compound; space group; case; functional; remark; result
Zn3WN4 (zinc tungsten nitride); I-42m, No. 121; -3% biaxial (100) strain at constant perpendicular cell length; DFT-PBEsol; doubtful: two programs disagree under PBEsol; energy relative to the unstrained structure 28.58 meV atom⁻¹
H2I3; Fdd2, No. 43; -; BEEF-vdW; doubtful: it relaxed to a cell whose proportions differ from the given one's by over 8%; E_form -0.10 eV/atom
ordered Ta0.5Nb0.5Al3; P4/mmm, No. 123; fixed TaNbW6 cell; DFT-PBEsol; -; lowest ω_opt(Γ) (< 0 if imaginary) -146.2 cm-1
In4P3Sb; Amm2; -0.75% biaxial strain in the (100) plane; DFT-PBEsol; without LO-TO splitting; top zone-centre optical mode 310 cm-1